Calculated properties

| compound | space group | case | method | electronic density of states near the Fermi level (within about 0.4 eV) [states/eV per atom] |
|---|---|---|---|---|
| orthorhombic HfMo₃ | Immm | - | r2SCAN+SOC | 0.633 |
| tetragonal Mg₆LaCu₂ | P4/mmm | neutral Mg antisite on the La site, simulation box of 72 atoms | PBEsol | 0.528 |